Computed values

| Compound | Symmetry | Functional | Calculated lowest direct band-gap energy E_dir [eV] | G_Hill [GPa] | Aggregate Young's modulus Y (VRH) [GPa] | Poisson's ratio from the Hill-averaged bulk and shear moduli |
|---|---|---|---|---|---|---|
| monoclinic CaSF | C2/m | HSEsol+SOC | 3.063 | 23.62 | 63.52 | 0.345 |